{"compound": "Hf2GeSiO8", "space_group": "C2, #5", "method": "DFT-PBE", "remark": "without LO-TO splitting", "ω_max(Γ) [1/cm]": 1050}
{"compound": "CrFePd6", "space_group": "I4mm, #107", "method": "DFT-PBEsol", "near-Fermi-level density of states (DOS, window half-width ≈ 0.2 eV) [states/eV per atom]": 1.000, "DOS spin polarization near EF [%]": 23.24, "max. atomic spin moment ms [μ_B]": 3.169}
{"compound": "WMoN2", "space_group": "Pmm2", "system": "-1.5% uniaxial strain along [100]", "method": "DFT-PBE", "near-Fermi-level density of states (DOS, window half-width ≈ 0.2 eV) [states/eV per atom]": 0.529, "Fermi velocity averaged over the Fermi surface [10⁵ m/s]": 5.392, "strain energy [meV atom⁻¹]": 4.046, "axial stress under uniaxial loading (tensile positive) [GPa]": -8.369}
{"compound": "Zn4SnSiO8", "space_group": "F-43m", "method": "PBE+D3(BJ)", "atomic volume [Å³ per atom]": 10.8}
{"compound": "LaPb2TaO6", "space_group": "Pmm2, #25", "method": "DFT-PBEsol", "remark": "without LO-TO splitting", "ω_max(Γ) [1/cm]": 825}
{"compound": "L10 PdAu", "method": "DFT-PBEsol", "near-Fermi-level density of states (DOS, window half-width ≈ 0.4 eV) [states/eV per atom]": 0.693, "configurational energy (R-3m ordering taken as zero) [meV atom⁻¹]": -18.57}
{"compound": "TiTa3Co8", "space_group": "P3m1, #156", "system": "uniaxial [0001] strain of +1.5%", "method": "EAM (force field)", "atomic volume [Å³ per atom]": 13.1}
{"compound": "In3Ga2AlN6", "space_group": "P3m1, #156", "method": "PET-OMat-S+D3(BJ) (machine-learned potential)", "K0 [GPa]": 149}